{"compound": "C4I4S3", "space_group": "P-1", "method": "rVV10", "remark": "without LO-TO splitting", "highest zone-center phonon [cm-1]": 1346}
{"compound": "CdCu4S5", "space_group": "I-4", "method": "DFT (LDA)", "remark": "doubtful: it includes the strain energy of another functional's geometry", "formation energy [eV/atom]": -0.29}
{"compound": "LaPtAlGe", "space_group": "Cmcm", "system": "-2% axial strain in the [010] direction", "method": "DFT-r2SCAN", "density of states within about 0.2 eV of the Fermi level [states/eV per atom]": 0.573, "energy relative to the unstrained cell [meV/atom]": 2.483, "uniaxial stress, positive in tension [GPa]": -1.946}
{"compound": "MgHgZn2Te2Se2", "space_group": "P1", "method": "DFT-HSE06", "calculated smallest direct gap [eV]": 1.691, "hole mass (harmonic mean over directions) [m_e]": 0.300}